Calculations on diffusion of interstitial hydrogen in rhombohedral lanthanum aluminum oxide (path: the lowest for long-range travel within one plane, charge -1) with r2SCAN (remark: not checked against measurements) yield a migration barrier of 1.10 eV.
Calculations on diffusion of the Al self-interstitial along the coincidence interface of NiAl(110) with two sheets of graphene (graphene strained by 0.8% and -1.2% to fit a 9:20 surface-cell match at 30° rotation) with RPBE+D4 (remark: the same calculation in r2SCAN missed its lab check; an idealized interface; its dispersion energy is unsure) yield a migration barrier (along [001]) of 0.71 eV and a migration barrier (along [1-10]) of 0.72 eV.
Calculations on vacancy-assisted diffusion of substitutional aluminum on tungsten sites in W (tungsten) (path: the lowest for long-range travel) with PBEsol yield a migration barrier of 1.94 eV.
With PBEsol, we obtain for diffusion of interstitial germanium in β-silicon carbide (path: the lowest for long-range travel, charge +4) (remark: not checked against measurements) a migration barrier of 3.65 eV, a migration volume (positive if pressure raises the barrier) of 3.3 Å³, a slope of the migration barrier with tensile biaxial strain in the (001) plane (minimum over orientations) of -204 meV/%, a slope of the migration barrier with tensile biaxial strain in the (001) plane (maximum over orientations) of 13 meV/%, a slope of the migration barrier with tensile strain under uniaxial stress along [110] (minimum over orientations) of -134 meV/% and a slope of the migration barrier with tensile strain under uniaxial stress along [110] (maximum over orientations) of 16 meV/%.
With PBEsol on r²SCAN geometries, we obtain for copper diffusing by the vacancy mechanism in V2N (divanadium nitride) in P-31m (on the V sublattice, in a pair with one V vacancy) (remark: not checked against measurements; activation energies built on it missed their lab check) a migration barrier (within the (001) plane) of 2.84 eV, a upper bound on the migration barrier (in all three dimensions) of 2.91 eV and a top of the highest hop in which the guest moves (above the lowest guest-vacancy pair) of 0.86 eV.
Calculations on the Zr vacancy on the Si/Zr-terminated (111) surface of CrB-type ZrSi (ideal bulk truncation, energetically most favorable termination) with r2SCAN (remark: this method missed its lab check on pure metals' adatoms; the path runs obliquely to this direction) yield a migration barrier (along [1-10]) of 2.66 eV, an activation energy of diffusion, formation plus migration (along [1-10], stoichiometric crystal at 300 °C) of 3.91 eV, a migration barrier (across [1-10]) of 2.66 eV and an activation energy of diffusion, formation plus migration (across [1-10], stoichiometric crystal at 300 °C) of 3.91 eV.
Calculations on diffusion of interstitial gallium in alpha-quartz silicon dioxide in P3_221 (path: the lowest for long-range travel along one line, charge +1) with r2SCAN (remark: not checked against measurements) yield a migration barrier of 0.04 eV, a migration volume (positive if pressure raises the barrier) of 0.4 Å³, a slope of the migration barrier with tensile biaxial strain in the (001) plane of -4 meV/%, a slope of the migration barrier with tensile strain under uniaxial stress along [100] (minimum over orientations) of -49 meV/% and a slope of the migration barrier with tensile strain under uniaxial stress along [100] (maximum over orientations) of 31 meV/%.
Calculations on the Ta adatom on Al/Ta-terminated D022 Al3Ta(112) (ideal cut) with RPBE (remark: the same calculation in r2SCAN missed its lab check on pure metals' adatoms; its lowest form is Ta on Al's site plus Al adatom; a lower path may exist; uses lower magnetic states in which it wasn't relaxed) yield a migration barrier (along [11-1]) of 2.00 eV, an activation energy of diffusion, formation plus migration (along [11-1], stoichiometric crystal at 300 °C) of 3.52 eV, a migration barrier counted from the lowest metastable state on its path (along [11-1]) of 0.55 eV, a migration barrier (across [11-1]) of 1.97 eV, an activation energy of diffusion, formation plus migration (across [11-1], stoichiometric crystal at 300 °C) of 3.49 eV and a migration barrier counted from the lowest metastable state on its path (across [11-1]) of 0.46 eV.